Simulation summary

Crystal  Symmetry  Case  Theory  Result
demicheleite-(Cl) (BiSCl)  -  -  r²SCAN+D4  effective mass of electrons 0.65 m_e
C18H4Cl4As4S4  P-1  pressure: 1 GPa  LDA  calculated direct band gap 0.794 eV
MoCr2Ge  Ama2  -  LAK  electronic density of states near the Fermi level (within about 0.2 eV) 0.647 states/eV per atom
BeP2  P2_1/c  pressure: 5 GPa  HSE06  longest Be bond length in the first coordination shell 2.178 Å; ΔV/V -5.003 %